Simulation summary

As<sub>3</sub>La<sub>2</sub>Rh<sub>4</sub>Sn (No. 115)
functional: r2SCAN
d<sub>NN</sub>(Rh–As): 2.42 angstrom
d<sub>NN</sub>(Rh–Sn): 2.60 angstrom
d<sub>NN</sub>(La–As): 3.24 angstrom

Dy<sub>4</sub>Sb<sub>3</sub> (No. 220)
functional: r2SCAN+rVV10
d<sub>NN</sub>(Dy–Sb): 3.05 angstrom